Simulation summary

a-InGaZnO (In:Ga:Zn = 4:1:1), O atom (bonded to 4 In; 2.59 Å from the defect) at an O vacancy (charge +2; the missing O was bonded to 3 In and 2 Zn; nearest metals In at 2.3 Å, Zn at 2.5 Å, In at 2.5 Å, Zn at 2.5 Å and In at 2.6 Å) / DFT-r2SCAN (remark: such values missed their lab check; a learned potential made the glass; includes a lasting rearrangement of the glass) / C_Q(¹⁷O) 3.73 MHz / quadrupolar asymmetry parameter ηQ 0.23
a-In-Zn-O (cation ratio In:Zn = 2:1), O atom (neighbours Zn at 1.92 Å (which has 3 O), Zn at 1.98 Å (4 O), In at 2.11 Å (5 O), In at 2.57 Å (5 O); 2.47 Å from the defect) at interstitial H (charge -1; as H on metal; nearest metals In at 1.7 Å, Zn at 1.8 Å, In at 2.1 Å, In at 3.3 Å and In at 3.4 Å) / LAK on r²SCAN geometries (remark: such values missed their lab check; a learned potential made the glass; usually not the lowest form at this charge) / C_Q(¹⁷O) 3.77 MHz / quadrupolar asymmetry parameter ηQ 0.38
a-In-Zn-O (cation ratio In:Zn = 1:3), O atom (bonded to 2 In and 2 Zn; 2.50 Å from the defect) at an O vacancy holding two H (charge +2; as one H on metal and a hydroxyl; the missing O was bonded to 3 In and 1 Zn; nearest metals Zn at 1.7 Å, In at 2.0 Å, In at 2.6 Å, In at 3.0 Å and In at 3.6 Å) / LAK on r²SCAN geometries (remark: such values missed their lab check; a learned potential made the glass) / C_Q(¹⁷O) -2.51 MHz
a-InGaZnO (In:Ga:Zn = 3:1:1), O atom (bonded to 2 In and 1 Ga; 3.98 Å from the defect) at an O vacancy with one H 2.8 Å away (charge -1; as H on metal; the missing O was bonded to 3 In and 1 Ga; the metals nearest to the vacant site are Ga at 1.4 Å, In at 2.0 Å, In at 2.5 Å, In at 3.6 Å and Ga at 3.9 Å) / HSE06 on r²SCAN geometries (remark: such values missed their lab check; a learned potential made the glass; metals trap two of the electrons, and in HSE06 such forms are almost never as stable as charge +1) / C_Q(¹⁷O) -3.09 MHz
a-Ga-Zn-O (cation ratio Ga:Zn = 1:2), O atom (neighbours Ga at 1.83 Å (which has 4 O), Zn at 1.91 Å (4 O), Zn at 1.95 Å (4 O); 3.77 Å from the defect) at an O vacancy holding one H (charge -1; as H on metal; the missing O was bonded to 4 Zn; nearest metals Zn at 1.8 Å, Zn at 1.8 Å, Zn at 2.0 Å, Zn at 2.2 Å and Ga at 3.1 Å) / LAK on r²SCAN geometries (remark: such values missed their lab check; a learned potential made the glass; it may ionize in a larger cell; metals trap two of the electrons, and in HSE06 such forms are almost never as stable as charge +1) / C_Q(¹⁷O) 3.90 MHz / quadrupolar asymmetry parameter ηQ 0.86
amorphous Ga2O3, O atom (bonded to 4 Ga; to 3 Ga without the defect; 3.95 Å from the defect) at an O vacancy holding one H (charge +1; as H on metal; the missing O was bonded to 3 Ga; nearest metals Ga at 1.8 Å, Ga at 2.2 Å, Ga at 2.3 Å, Ga at 3.1 Å and Ga at 3.6 Å) / HSE06 on r²SCAN geometries (remark: such values missed their lab check; a learned potential made the glass; the sign means little, as η is near 1) / C_Q(¹⁷O) -2.43 MHz
a-InGaZnO (In:Ga:Zn = 10:1:1), O atom (bonded to 3 In; 3.08 Å from the defect) at an O vacancy holding one H (charge -1; as H on metal; the missing O was bonded to 4 In; nearest metals In at 1.7 Å, In at 1.9 Å, In at 2.6 Å, In at 2.6 Å and In at 4.0 Å) / HSE06 on r²SCAN geometries (remark: such values missed their lab check; a learned potential made the glass; it may ionize in a larger cell; metals trap two of the electrons, and in HSE06 such forms are almost never as stable as charge +1) / C_Q(¹⁷O) 3.59 MHz
a-InGaZnO (In:Ga:Zn = 3:2:1), O atom (of a hydroxyl; neighbours Ga at 1.86 Å (which has 4 O), In at 2.21 Å (6 O); H at 1.027 Å; 1.03 Å from the defect) at interstitial H (charge -1; as a hydroxyl; nearest metals Ga at 2.3 Å, Zn at 2.6 Å, In at 2.7 Å, Ga at 2.7 Å and Ga at 3.0 Å) / HSE06 on r²SCAN geometries (remark: such values missed their lab check; a learned potential made the glass; it may ionize in a larger cell; metals trap two of the electrons, and in HSE06 such forms are almost never as stable as charge +1) / C_Q(¹⁷O) 4.39 MHz / quadrupolar asymmetry parameter ηQ 0.56
a-InGaZnO (In:Ga:Zn = 5:1:3), O atom (bonded to 3 In and 1 Zn; 2.87 Å from the defect) at an O vacancy with one H 2.4 Å away (charge -1; as H on metal; the missing O was bonded to 2 In, 1 Ga and 1 Zn; the metals nearest to the vacant site are In at 1.5 Å, In at 1.8 Å, Zn at 2.6 Å, Ga at 2.9 Å and Zn at 3.7 Å) / DFT-r2SCAN (remark: such values missed their lab check; a learned potential made the glass; it may ionize in a larger cell; metals trap two of the electrons, and in HSE06 such forms are almost never as stable as charge +1) / C_Q(¹⁷O) -2.30 MHz / quadrupolar asymmetry parameter ηQ 0.60
amorphous In-Zn oxide (In:Zn = 1:5), O atom (bonded to 2 In and 2 Zn; 3.45 Å from the defect) at an O vacancy (charge +2; the missing O was bonded to 1 In and 3 Zn; nearest metals Zn at 2.0 Å, Zn at 2.2 Å, Zn at 2.5 Å, In at 2.6 Å and In at 3.3 Å) / LAK on r²SCAN geometries (remark: such values missed their lab check; a learned potential made the glass; the sign means little, as η is near 1) / C_Q(¹⁷O) 1.00 MHz
amorphous In-Ga oxide (In:Ga = 1:5), O atom (neighbours Ga at 1.85 Å (which has 4 O), Ga at 1.87 Å (4 O), Ga at 2.04 Å (5 O); 2.33 Å from the defect) at interstitial H (charge -1; as H on metal; nearest metals Ga at 1.5 Å, Ga at 2.7 Å, Ga at 2.9 Å, In at 3.2 Å and Ga at 3.3 Å) / DFT-r2SCAN (remark: such values missed their lab check; a learned potential made the glass; usually not the lowest form at this charge; includes a lasting rearrangement of the glass) / C_Q(¹⁷O) 5.13 MHz / quadrupolar asymmetry parameter ηQ 0.63
a-In-Ga-O (cation ratio In:Ga = 1:2), O atom (bonded to 2 In and 2 Ga; 3.03 Å from the defect) at interstitial H (charge -1; as H on metal; nearest metals Ga at 1.6 Å, In at 2.1 Å, Ga at 2.8 Å, Ga at 2.8 Å and Ga at 2.8 Å) / LAK on r²SCAN geometries (remark: such values missed their lab check; a learned potential made the glass; usually not the lowest form at this charge) / C_Q(¹⁷O) -1.28 MHz
low-density amorphous InGaZnO4 (5.24 g/cm³), O atom (bonded to 3 In and 1 Ga; to 3 In without the defect; 2.98 Å from the defect) at an O vacancy holding one H (charge -1; as H on metal; the missing O was bonded to 2 In and 1 Zn; nearest metals In at 1.5 Å, In at 1.8 Å, Zn at 2.1 Å, Ga at 3.3 Å and Zn at 3.5 Å) / DFT-r2SCAN (remark: such values missed their lab check; a learned potential made the glass; it may ionize in a larger cell; metals trap two of the electrons, and in HSE06 such forms are almost never as stable as charge +1) / C_Q(¹⁷O) 1.74 MHz / quadrupolar asymmetry parameter ηQ 0.60
a-Ga-Zn-O (cation ratio Ga:Zn = 1:5), O atom (bonded to 1 Ga and 2 Zn; 3.30 Å from the defect) at an O vacancy (charge 0; the missing O was bonded to 4 Zn; nearest metals Zn at 1.3 Å, Zn at 1.7 Å, Zn at 1.8 Å, Zn at 2.9 Å and Zn at 3.5 Å) / LAK on r²SCAN geometries (remark: such values missed their lab check; a learned potential made the glass) / C_Q(¹⁷O) 4.78 MHz
a-InGaZnO (In:Ga:Zn = 1:2:1), O atom (bonded to 1 In, 2 Ga and 1 Zn; 3.87 Å from the defect) at an O vacancy with one H 2.4 Å away (charge -1; as H on metal; the missing O was bonded to 3 Ga; the metals nearest to the vacant site are Ga at 1.4 Å, Zn at 2.0 Å, Ga at 2.3 Å, Zn at 3.0 Å and Ga at 3.2 Å) / LAK on r²SCAN geometries (remark: such values missed their lab check; a learned potential made the glass; metals trap two of the electrons, and in HSE06 such forms are almost never as stable as charge +1) / C_Q(¹⁷O) 2.53 MHz
amorphous In2O3, O atom (of a hydroxyl; neighbours In at 2.14 Å (which has 5 O), In at 2.27 Å (6 O), In at 2.42 Å (6 O); H at 1.015 Å; 1.02 Å from the defect) at interstitial H (charge +1; as a hydroxyl; nearest metals In at 2.5 Å, In at 2.6 Å, In at 2.7 Å, In at 2.8 Å and In at 2.9 Å) / HSE06 on r²SCAN geometries (remark: such values missed their lab check; a learned potential made the glass) / C_Q(¹⁷O) -3.52 MHz / quadrupolar asymmetry parameter ηQ 0.35